First-principles data

We ran r²SCAN+rVV10 on Co substituting for V (site 1 of 3) in TiV3O6 [R3m] (1 in 9) (remark: doubtful: the cells may be in different spin or electronic states, so their differences needn't come from the stated change) and found that its density of states within about 0.4 eV of the Fermi energy is 0.273 states/eV per atom. We ran DFT (PBEsol) on W-site Zn in hexagonal WAl5 [P6322] (site fraction 1/8) and found that its density of states within about 0.4 eV of the Fermi energy is 0.265 states/eV per atom. When a neutral Sc-on-Pd antisite (site 2 of 2) in ScHfPd6 [P63/mmc] (32-atom cell) is calculated with r²SCAN+SOC, the density of states within about 0.4 eV of the Fermi energy is 0.302 states/eV per atom. When a neutral Ti antisite on the Hf site in rhombohedral ordered Hf0.2Zr0.2Ti0.6N [R3m] (calculated in a cell of 40 atoms) is calculated with DFT (PBEsol), the density of states within about 0.4 eV of the Fermi energy is 0.391 states/eV per atom. When SrLa5In6 [Immm] is calculated with BLYP, the density of states within about 0.4 eV of the Fermi energy is 0.810 states/eV per atom. When Sr2ZnGa3Al4 [P-4m2] is calculated with TM, the density of states within about 0.4 eV of the Fermi energy is 0.257 states/eV per atom. We ran DFT (PBEsol) on tetragonal Zr4CuP [P4/mcc] and found that its density of states within about 0.4 eV of the Fermi energy is 0.902 states/eV per atom. We ran HSEsol on a neutral Ni vacancy in trigonal CoNi2Ga6 [P-3m1] (calculated in a cell of 36 atoms) and found that its density of states within about 0.4 eV of the Fermi energy is 0.371 states/eV per atom. We ran BEEF-vdW on a neutral Si vacancy in Hf6Si2P [P31m] (54-atom cell) and found that its density of states within about 0.4 eV of the Fermi energy is 0.455 states/eV per atom. When tetragonal Ta8Co [I4/mmm] is calculated with DFT (PBEsol), the density of states within about 0.4 eV of the Fermi energy is 0.969 states/eV per atom. When a neutral Zr antisite on the In site in tetragonal ZrIn2Al [I4/mmm] (calculated in a cell of 36 atoms) is calculated with HSE03, the density of states within about 0.4 eV of the Fermi energy is 0.330 states/eV per atom. We ran r2SCAN meta-GGA on Pt-site Au in tetragonal Pt2CuAl2 [P4/mbm] (site fraction 1/12) and found that its density of states within about 0.4 eV of the Fermi energy is 0.242 states/eV per atom. We ran HSE06 hybrid DFT on tetragonal Ru4Zn2GaGe [P4/mmm] and found that its density of states within about 0.4 eV of the Fermi energy is 0.841 states/eV per atom. We ran r²SCAN+rVV10 on Sb-site Ge in hexagonal Sc4CuC2Sb [P-6m2] (site fraction 1/4) (remark: doubtful: the cells may differ in a second way, such as a distortion that only some of them made, so their differences needn't come from the stated change) and found that its density of states within about 0.4 eV of the Fermi energy is 0.462 states/eV per atom. When Sr-site K (15-fold site) in monoclinic Sr3Cu4Al2 [C2/m] (site fraction 1/9) is calculated with r²SCAN+SOC, the density of states within about 0.4 eV of the Fermi energy is 0.476 states/eV per atom. We ran r²SCAN+SOC on a neutral Ba antisite on the La site (next to 12 La) in tetragonal BaLa4 [I4/mmm] (calculated in a cell of 25 atoms) and found that its density of states within about 0.4 eV of the Fermi energy is 1.481 states/eV per atom. We ran r2SCAN meta-GGA on Pt-site Au (next to 3 Pt and 9 Rh) in monoclinic Rh7Pt5 [C2/m] (20% Au-doped) and found that its density of states within about 0.4 eV of the Fermi energy is 1.532 states/eV per atom. When La-site Nb in tetragonal La2BiO2 [I4/mmm] (25% Nb-doped) is calculated with DFT (PBEsol), the density of states within about 0.4 eV of the Fermi energy is 0.431 states/eV per atom. When a neutral Au antisite on the Mg site in tetragonal Mg2MnAu9 [P4/mmm] (calculated in a cell of 24 atoms) is calculated with DFT (PBEsol), the density of states within about 0.4 eV of the Fermi energy is 0.356 states/eV per atom, the degree of spin polarisation around EF is -18.73 %, the M_tot per cell is 8.856 μB and the highest spin magnetic moment among all atomic sites is 4.189 μB. We ran DFT (PBEsol) on tetragonal La8Ge5Bi [I-4] and found that its density of states within about 0.4 eV of the Fermi energy is 0.646 states/eV per atom. When Pd-site Pt in orthorhombic Sr2PdSn3 [Fmmm] (site fraction 1/4) is calculated with vdW-DF-cx, the density of states within about 0.4 eV of the Fermi energy is 0.446 states/eV per atom. We ran HSEsol on a neutral Ne interstitial in Pd2SnSe3 [P-3] (36-atom cell) and found that its density of states within about 0.4 eV of the Fermi energy is 0.419 states/eV per atom. When a neutral Mn-on-Ti antisite in TiMoMn4 [F-43m] (24-atom cell) is calculated with r2SCAN meta-GGA, the density of states within about 0.4 eV of the Fermi energy is 0.949 states/eV per atom, the degree of spin polarisation around EF is 27.75 %, the M_tot per cell is 23.7 μB and the highest spin magnetic moment among all atomic sites is 3.493 μB. When neutral H at an interstitial site in triclinic ordered La3SnTe1.5S0.5 [P-1] (calculated in a cell of 36 atoms) is calculated with r²SCAN+rVV10, the density of states within about 0.4 eV of the Fermi energy is 0.368 states/eV per atom. When Si substituting for Sn (next to 3 Au and 1 Sb) in Au2Sn2Sb [Cmc21] (1 in 12) is calculated with r2SCAN meta-GGA, the density of states within about 0.4 eV of the Fermi energy is 0.376 states/eV per atom. We ran HSE06 hybrid DFT on orthorhombic Mg3Al [Fmmm] and found that its density of states within about 0.4 eV of the Fermi energy is 0.335 states/eV per atom. When monoclinic Sc8Au6InSn [C2/m] is calculated with DFT-LDA, the density of states within about 0.4 eV of the Fermi energy is 0.883 states/eV per atom. When Au-site Pt in Heusler ZrAu2In [Fm-3m] (site fraction 1/16) is calculated with SCAN+rVV10, the density of states within about 0.4 eV of the Fermi energy is 0.287 states/eV per atom. We ran r2SCAN meta-GGA on Sn-site Cd in hexagonal YZnSn [P63/mmc] (site fraction 1/12) and found that its density of states within about 0.4 eV of the Fermi energy is 0.197 states/eV per atom. When orthorhombic Na3B20 [Cmmm] is calculated with DFT-LDA, the density of states within about 0.4 eV of the Fermi energy is 0.092 states/eV per atom. When orthorhombic PtZn7Ag [Fmm2] is calculated with r2SCAN meta-GGA, the density of states within about 0.4 eV of the Fermi energy is 0.234 states/eV per atom and the ΔE_mix vs. I4/mmm PtZn8 and I4/mmm PtAg8 is -17.77 meV/atom. We ran r²SCAN+SOC on orthorhombic Sc3In5 [Cmmm] and found that its density of states within about 0.4 eV of the Fermi energy is 0.572 states/eV per atom.